Simulation summary

GW (G₀W₀@HSE06) predicts that KScSe2 in P-3m1 has a theoretical E_g of 3.27 eV.
HSE06 hybrid DFT gives SnGe2C in R3m a theoretical E_g of 0.00 eV.
HSEsol+SOC predicts that LaRu in Pm-3m has a theoretical E_g of 0.00 eV.
HSE06 hybrid DFT gives CaZn in P4/mmm (fixed EuZn cell) a theoretical E_g of 0.00 eV.
HSE06 hybrid DFT gives ScInW2O8 in P-3m1 (at 6 GPa) a theoretical E_g of 3.30 eV.
DFT (PBEsol) predicts that scandium monotelluride (ScTe) in P63/mmc (at 1.5 gigapascals) has a theoretical E_g of 0.00 eV.
HSE06 hybrid DFT predicts that GaBNP in P3m1 (at 8 gigapascals) has a theoretical E_g of 1.63 eV.
HSE06 hybrid DFT predicts that Ca2Au2PSb in P3m1 (at 4 gigapascals) has a theoretical E_g of 0.00 eV.
DD-RSH-CAM gives Ga3AlN4 in P-43m (+1.6% [001] uniaxial strain, lateral dimensions fixed) a theoretical E_g of 3.91 eV. Experimentally, Al0.25Ga0.75N (alloy) has an optical gap of 4.2 eV (film, nanostructure, 10 K, approximate absorption edge, waveguide layer in GaN quantum dot heterostructure, photoluminescence excitation).
HSE06 hybrid DFT gives Mg2Ag4Si2SeS7 in Pm a theoretical E_g of 2.51 eV.
HISS gives NbAsS in Immm (remark: doubtful: it relaxed to a cell whose proportions differ from the given one's by over 8%) a theoretical E_g of 0.00 eV.
SCAN+rVV10 gives Pb2In2STe4 in P-3m1 (remark: doubtful: the gap is so narrow that the bands may be crossed or inverted) a theoretical E_g of 0.05 eV.
HSE06 hybrid DFT predicts that ScVB4 in Immm has a theoretical E_g of 0.00 eV.
HSE06 hybrid DFT gives NaCdSb in P63/mmc a theoretical E_g of 0.72 eV.
MS2 gives CrAg3Te4 in P-43m a theoretical E_g of 0.00 eV.
HSE06 hybrid DFT predicts that Hg8SeTe7 in P3m1 has a theoretical E_g of 0.00 eV.